Computed values

* ZrMnSi (space group P-62m, No. 189): r²SCAN B_0 129 GPa
* Ba21OSe6S8F12 (space group P-31m, No. 162): r²SCAN formation energy per atom -3.06 eV per atom
* V3Re4N5 (space group P-6m2, No. 187): PBEsol calculated E_g 0.00 eV
* Li7ZnP (space group P3m1, No. 156): r²SCAN volume per atom 14.7 Å³/atom
* ZnGeO3 (space group C2/c): r²SCAN E_compound − E_competing phases 22 meV atom⁻¹
* NiTlBi2 (space group Pnma), (101) surface, no spin: r²SCAN work function Φ 3.72 eV
* Pt2Al (space group Pnma): r²SCAN magnetization M 0.00 Bohr magnetons per atom
* Fe4Ir3Al (space group P2_1/m, No. 11), (001) surface: RPBE (remark: on (001), C next to Fe and Ir, O to Al, Fe and Ir) E_ads(dissociated CO, adjacent fragments, RPBE) -0.23 eV
* Mg4Bi3 (space group P-3m1, No. 164), (0001) surface: r²SCAN+rVV10 work function Φ 5.27 eV
* Ba2Gd2Co6Si6I (space group I4/mmm, No. 139): r²SCAN density ρ 6.52 g/cc, E_compound − E_competing phases 13 meV atom⁻¹, E_coh per atom 4.85 eV per atom, Fermi-level density of states 0.30 per eV per atom
* NaTiW3Si8N16 (space group P-6m2, No. 187): r²SCAN+rVV10 volume per atom 11.1 Å³/atom
* Ir4Si3As2Te3 (space group C2, No. 5): r²SCAN+rVV10 volume per atom 18.9 Å³/atom
* Gd16Bi2O27 (space group C2/m): r²SCAN density ρ 8.53 g/cc, E_compound − E_competing phases 30 meV atom⁻¹, E_coh per atom 6.66 eV per atom
* Mn2BiTe (space group P-6m2, No. 187): r²SCAN B_0 53 GPa
* Ti2V3C4 (space group C2/m, No. 12): r²SCAN B_0 235 GPa
* CuInHfS4 (space group P4122), (110) surface: r²SCAN+rVV10 surface energy per unit area 0.65 J/m²
* NbCoRu (space group P6_3/mmc, No. 194): r²SCAN B_0 249 GPa
* K2AgNbS4 (space group Fddd, No. 70): r²SCAN+rVV10, without spin-orbit coupling, averaged at 300 K, over all directions direction-averaged hole mass 1.55 m_0
* YMnBi2 (space group P4/nmm), neutral Mn vacancy, Mn-rich: r²SCAN ΔE_f 0.15 eV
* AgCuBeSiTe4 (space group I-4, No. 82): r²SCAN+rVV10 B_0 58 GPa
* V5B6 (space group Cmmm, No. 65), (010) surface: r²SCAN surface energy per unit area 3.95 J/m²
* Ba2CuP (space group P63/mmc): r²SCAN+rVV10 exfoliation energy per unit area 22.7 meV Å⁻², E_exf (no vdW term) 17.1 meV Å⁻²
* ordered Mg0.75Zn0.25O (space group C2/m, No. 12): HSE06 calculated minimum direct energy gap 4.59 eV, density ρ 3.79 g/cc
* BiB3O6 (space group Pca21): r²SCAN STH binding energy 0.55 eV, hole polaron level depth (ε_pol − E_VBM) 2.05 eV